First-principles data

| formula | system | method | remark | smallest r(P–Ru) to a substrate atom [Å] | d_max(P–Ru_surf) [Å] | smallest r(P–Al) to a substrate atom [Å] | d_max(P–Al_surf) [Å] | Δz above the uppermost heavy atom of the adsorbate-free surface [Å] |
|---|---|---|---|---|---|---|---|---|
| clean (110) surface of RuAl | P atom (bonded to 2 Ru and 2 Al of the surface) of reacted PCl3 (split into P (on Al and Ru) and 3 × Cl (on Al and Ru)), coverage 1.00 per nm² | r2SCAN+rVV10 | other products may be lower | 2.20 | 2.21 | 2.64 | 2.66 | 1.6 |